Calculated properties

GeSiO4 (I-4); r2SCAN; average Ge vibrational frequency ωav: 307 cm^-1; average Si vibrational frequency ωav: 599 cm^-1; average O vibrational frequency ωav: 522 cm^-1
tetragonal CaMnGe (calcium manganese germanide) (P4/nmm); r2SCAN; centroid of the phonon DOS: 162 cm^-1; Debye temperature ΘD based on the mean phonon frequency ⟨ω⟩: 311 K; maximum phonon gap: 0 cm^-1; energy of zero-point lattice vibrations: 30.2 meV per atom; cv at 298 K: 0.423 J g⁻¹ K⁻¹
tetragonal Mg2CdZn2S5 (magnesium cadmium zinc sulfide) (I-4m2); r2SCAN; average Mg vibrational frequency ωav: 266 cm^-1; average Cd vibrational frequency ωav: 100 cm^-1; average Zn vibrational frequency ωav: 144 cm^-1; average S vibrational frequency ωav: 253 cm^-1
rhombohedral CsNbF6 (cesium niobium fluoride) (R-3); r2SCAN; average Cs vibrational frequency ωav: 56 cm^-1; average Nb vibrational frequency ωav: 263 cm^-1; average F vibrational frequency ωav: 283 cm^-1
monoclinic Sr6Ga2RuO12 (strontium gallium ruthenium oxide) (C2/m); r2SCAN; average Sr vibrational frequency ωav: 136 cm^-1; average Ga vibrational frequency ωav: 231 cm^-1; average Ru vibrational frequency ωav: 278 cm^-1; average O vibrational frequency ωav: 373 cm^-1
monoclinic Fe1 O8 P2 Zn1 (P21/m); r2SCAN+U; centroid of the phonon DOS: 455 cm^-1; Debye temperature ΘD based on the mean phonon frequency ⟨ω⟩: 873 K; maximum phonon gap: 277 cm^-1; energy of zero-point lattice vibrations: 84.6 meV per atom; cv at 298 K: 0.654 J g⁻¹ K⁻¹
tetragonal NaAcS2 (sodium actinium sulfide) (I41/amd); r2SCAN+rVV10; average Na vibrational frequency ωav: 129 cm^-1; average Ac vibrational frequency ωav: 88 cm^-1; average S vibrational frequency ωav: 192 cm^-1
cubic CuSc5Se8 (copper scandium selenide) (F-43m); r2SCAN; average Cu vibrational frequency ωav: 105 cm^-1; average Sc vibrational frequency ωav: 203 cm^-1; average Se vibrational frequency ωav: 140 cm^-1
tetragonal HoTiSi (holmium titanium silicide) (P4/nmm); r2SCAN; average Ho vibrational frequency ωav: 102 cm^-1; average Ti vibrational frequency ωav: 211 cm^-1; average Si vibrational frequency ωav: 269 cm^-1
orthorhombic Pt1 Sb1 Si1 (Pbca); r2SCAN; centroid of the phonon DOS: 199 cm^-1; Debye temperature ΘD based on the mean phonon frequency ⟨ω⟩: 382 K; maximum phonon gap: 66 cm^-1; energy of zero-point lattice vibrations: 37.0 meV per atom; cv at 298 K: 0.198 J g⁻¹ K⁻¹
monoclinic Ba1 Na2 O6 Si2 (P21); r2SCAN; average Na vibrational frequency ωav: 193 cm^-1; average Ba vibrational frequency ωav: 97 cm^-1; average Si vibrational frequency ωav: 588 cm^-1; average O vibrational frequency ωav: 472 cm^-1
Ag6GeF12 (R-3); r2SCAN; average Ag vibrational frequency ωav: 99 cm^-1; average Ge vibrational frequency ωav: 296 cm^-1; average F vibrational frequency ωav: 248 cm^-1
hexagonal Cu1 S7 Si1 Y3 (P63); r2SCAN; average Y vibrational frequency ωav: 135 cm^-1; average Cu vibrational frequency ωav: 149 cm^-1; average Si vibrational frequency ωav: 398 cm^-1; average S vibrational frequency ωav: 255 cm^-1
orthorhombic Li4Ba3As4 (lithium barium arsenide) (Immm); r2SCAN; average Li vibrational frequency ωav: 279 cm^-1; average Ba vibrational frequency ωav: 85 cm^-1; average As vibrational frequency ωav: 124 cm^-1
monoclinic Rb2Te5 (rubidium telluride) (C2/m); r2SCAN+rVV10; average Rb vibrational frequency ωav: 67 cm^-1; average Te vibrational frequency ωav: 84 cm^-1
orthorhombic Cs2HfS3 (cesium hafnium sulfide) (Cmcm); r2SCAN+rVV10; average Cs vibrational frequency ωav: 57 cm^-1; average Hf vibrational frequency ωav: 129 cm^-1; average S vibrational frequency ωav: 219 cm^-1
monoclinic MnNb2S6 (manganese niobium sulfide) (C2/m); r2SCAN+rVV10; average Mn vibrational frequency ωav: 205 cm^-1; average Nb vibrational frequency ωav: 202 cm^-1; average S vibrational frequency ωav: 274 cm^-1
Nd(OH)2Cl (P21/m); r2SCAN; average Nd vibrational frequency ωav: 135 cm^-1; average O vibrational frequency ωav: 404 cm^-1; average H vibrational frequency ωav: 1626 cm^-1; average Cl vibrational frequency ωav: 156 cm^-1
orthorhombic Sc4O (scandium oxide) (Cmce); r2SCAN; average Sc vibrational frequency ωav: 191 cm^-1; average O vibrational frequency ωav: 332 cm^-1
MnHfSe4 (P2/m); r2SCAN+rVV10; centroid of the phonon DOS: 148 cm^-1; Debye temperature ΘD based on the mean phonon frequency ⟨ω⟩: 284 K; maximum phonon gap: 0 cm^-1; energy of zero-point lattice vibrations: 27.6 meV per atom; cv at 298 K: 0.259 J g⁻¹ K⁻¹
monoclinic F2 O4 Pb2 Se1 (C2/c); r2SCAN; average Pb vibrational frequency ωav: 72 cm^-1; average Se vibrational frequency ωav: 328 cm^-1; average O vibrational frequency ωav: 419 cm^-1; average F vibrational frequency ωav: 200 cm^-1
monoclinic Ba1 F1 Se1 (C2/m); r2SCAN+rVV10; average Ba vibrational frequency ωav: 99 cm^-1; average Se vibrational frequency ωav: 125 cm^-1; average F vibrational frequency ωav: 220 cm^-1
monoclinic Cr3 Cu1 O16 P4 (Pm); r2SCAN+U; centroid of the phonon DOS: 502 cm^-1; Debye temperature ΘD based on the mean phonon frequency ⟨ω⟩: 964 K; maximum phonon gap: 169 cm^-1; energy of zero-point lattice vibrations: 93.4 meV per atom; cv at 298 K: 0.640 J g⁻¹ K⁻¹
monoclinic CuMnGaSe3 (copper manganese gallium selenide) (Cm); r2SCAN; average Cu vibrational frequency ωav: 117 cm^-1; average Mn vibrational frequency ωav: 162 cm^-1; average Ga vibrational frequency ωav: 170 cm^-1; average Se vibrational frequency ωav: 155 cm^-1
hexagonal CrMoS4 (chromium molybdenum sulfide) (P-6m2); r2SCAN+rVV10; average Cr vibrational frequency ωav: 273 cm^-1; average Mo vibrational frequency ωav: 249 cm^-1; average S vibrational frequency ωav: 301 cm^-1
YCrO4F (C2/m); r2SCAN; average Y vibrational frequency ωav: 182 cm^-1; average Cr vibrational frequency ωav: 461 cm^-1; average O vibrational frequency ωav: 436 cm^-1; average F vibrational frequency ωav: 274 cm^-1
tetragonal Al3 Cu1 P2 Se2 (P-4m2); r2SCAN; average Cu vibrational frequency ωav: 120 cm^-1; average Al vibrational frequency ωav: 308 cm^-1; average P vibrational frequency ωav: 305 cm^-1; average Se vibrational frequency ωav: 162 cm^-1
δ-GaSe (P63mc); r2SCAN+rVV10; average Ga vibrational frequency ωav: 174 cm^-1; average Se vibrational frequency ωav: 153 cm^-1
4H-SnSe2; r2SCAN+rVV10; average Sn vibrational frequency ωav: 129 cm^-1; average Se vibrational frequency ωav: 142 cm^-1
triclinic As1 S4 Y1 (P-1); r2SCAN+rVV10; average Y vibrational frequency ωav: 139 cm^-1; average As vibrational frequency ωav: 224 cm^-1; average S vibrational frequency ωav: 239 cm^-1
monoclinic ZnAl4O7 (zinc aluminum oxide) (C2/c); r2SCAN; average Zn vibrational frequency ωav: 182 cm^-1; average Al vibrational frequency ωav: 466 cm^-1; average O vibrational frequency ωav: 505 cm^-1
Y2O2(CN2) (P-3m1); r2SCAN; average Y vibrational frequency ωav: 196 cm^-1; average C vibrational frequency ωav: 855 cm^-1; average O vibrational frequency ωav: 439 cm^-1; average N vibrational frequency ωav: 556 cm^-1